First-principles data

Within r2SCAN+rVV10, WSn2S5Se (Cm, #8) is found to have a density of 5.398 g/cm³, a mean distance to the nearest neighbour of 2.472 Å, a lattice constant a of 13.21 Å, a lattice constant b of 3.556 Å, a lattice constant c of 8.876 Å and a β of the conventional cell of 102.9 °. AsInO3 (Pnma) was studied in r2SCAN, where its density equals 6.285 g/cm³, its mean distance to the nearest neighbour equals 1.882 Å, its lattice constant a equals 6.138 Å, its lattice constant b equals 7.921 Å, its lattice constant c equals 5.168 Å and its mean distance from the As site to its 8 nearest neighbours equals 2.543 Å. ScNiZnAl (F-43m, #216) was studied in r2SCAN, where its density equals 5.563 g/cm³, its mean distance to the nearest neighbour equals 2.668 Å, its lattice constant a equals 6.163 Å and its mean distance from the Ni site to its 8 nearest neighbours equals 2.668 Å. Within r2SCAN, CrTiTaC3 (Imm2, #44) is found to have a density of 8.552 g/cm³, a mean distance to the nearest neighbour of 2.155 Å, a lattice constant a of 3.093 Å, a lattice constant b of 4.368 Å, a lattice constant c of 9.108 Å and a mean distance from the Ti site to its 6 nearest neighbours of 2.170 Å. Within r2SCAN+D3(BJ), C2Br6Se (P21/m, #11) (at 3 GPa) is found to have a density of 4.292 g/cm³, a mean distance to the nearest neighbour of 1.918 Å and a mean distance from the Br site to its first shell of neighbours of 2.099 Å. PdCu2Ag (P4/mmm) was studied in PBEsol, where its density equals 10.52 g/cm³, its mean distance to the nearest neighbour equals 2.627 Å, its lattice constant a equals 3.933 Å, its lattice constant c equals 3.483 Å and its mean distance from the Pd site to its 12 nearest neighbours equals 2.678 Å. Co2Al5 (R-3m, #166) (spins alternating (11-20) planes) was studied in PBEsol, where its density equals 4.389 g/cm³ and its mean distance to the nearest neighbour equals 2.523 Å. Experimentally, Co2Al5 (P63/mmc) has a density of 4.329 g/cm³ (X-ray). Within PBEsol, CdSc2SnO6 (R3) is found to have a density of 5.636 g/cm³, a mean distance to the nearest neighbour of 2.070 Å, a lattice constant a of 5.418 Å, a lattice constant c of 14.50 Å and a mean distance from the Cd site to its 6 nearest neighbours of 2.349 Å.